First-principles data

compound  space group  system  method  remark  ballistic conductance per width [G₀/nm]  ballistic conductance per cross-sectional area [×10¹⁵ S/m²]  ratio to the bulk's ballistic conductance per area  ratio to the bulk's conductivity (at the same constant relaxation time)
NbSi2  P6_222, No. 180  suspended (0001)-oriented film, 1.32 nm in thickness,, 6 atomic layers thick, [10-10] transport direction, T = 300 K  r2SCAN meta-GGA  not checked against measurements  7.30  0.429  1.25  0.876